{"formula": "baddeleyite-type HfO2", "case": "Au(i) defect, N↑ − N↓ equivalent to 1 μB at q = 0 and 0 μB at q = -1", "xc": "HISS + one-dimensional multiphonon theory with HSE06 coupling", "remark": "one charge is never the lowest (negative U); one vibration describes it poorly; depends on where the coupling is taken; such values missed their lab check badly, and real capture can be far faster", "direct multiphonon capture cross-section at 300 K (electron capture at charge 0) [cm²]": 1.2e-17}